DFT results

According to r2SCAN meta-GGA, BaRu2Sb2 (space group I4/mmm) (spin-restricted) has a bulk modulus K of 63 GPa.
At the r²SCAN+rVV10 level, CaZnSn (space group P63mc) shows a bulk modulus K of 55 GPa.